DFT results

Crystal & Symmetry & System & Theory & Result & measured \\
\hline
HfTaW2C4 & P-3m1 & - & r2SCAN & crystallographic density D$_{x}$ 14.72 g/cm^3; atomisation energy per atom 8.00 eV per atom; density of states at the Fermi energy 0.388 per eV per atom & - \\
tetragonal AcC$_{4}$Nb$_{4}$ & I4/m, #87 & - & r2SCAN & crystallographic density D$_{x}$ 8.10 g/cm^3; decomposition energy ΔE$_{d}$ (compound minus competing phases) 89 meV atom⁻¹; atomisation energy per atom 7.14 eV per atom; density of states at the Fermi energy 0.40 per eV per atom & - \\
trigonal Cu$_{6}$H$_{2}$NiOs$_{7}$Ru$_{2}$Zn$_{2}$ & P3m1, #156 & ISPIN = 1 & r2SCAN & crystallographic density D$_{x}$ 14.46 g/cm^3; atomisation energy per atom 5.21 eV per atom; density of states at the Fermi energy 0.45 per eV per atom & - \\
tetragonal Be$_{8}$C$_{5}$Mg$_{2}$ & I4/mmm, #139 & - & r2SCAN & crystallographic density D$_{x}$ 2.61 g/cm^3; decomposition energy ΔE$_{d}$ (compound minus competing phases) 82 meV atom⁻¹; atomisation energy per atom 4.93 eV per atom & - \\
tetragonal Ba$_{2}$HfSe$_{4}$ & P4$_{2}$/ncm, #138 & - & r2SCAN & crystallographic density D$_{x}$ 5.83 g/cm^3; decomposition energy ΔE$_{d}$ (compound minus competing phases) 29 meV atom⁻¹; atomisation energy per atom 4.99 eV per atom & - \\
trigonal SSe$_{8}$ & P3$_{1}$21, #152 & - & r2SCAN & crystallographic density D$_{x}$ 4.20 g/cm^3; decomposition energy ΔE$_{d}$ (compound minus competing phases) 19 meV atom⁻¹; atomisation energy per atom 2.56 eV per atom & - \\
cubic Al & P4$_{1}$32, #213 & - & PBEsol & crystallographic density D$_{x}$ 2.69 g/cm^3; decomposition energy ΔE$_{d}$ (compound minus competing phases) 65 meV atom⁻¹; density of states at the Fermi energy 0.40 per eV per atom & Al (Fm-3m): density = 2.698 g/cm³ (at STP) \\
NbAs & I41md & - & r2SCAN & crystallographic density D$_{x}$ 7.93 g/cm^3; decomposition energy ΔE$_{d}$ (compound minus competing phases) -110 meV atom⁻¹; atomisation energy per atom 5.43 eV per atom; density of states at the Fermi energy 0.06 per eV per atom & density = 7.93 g/cm³ (tetragonal) \\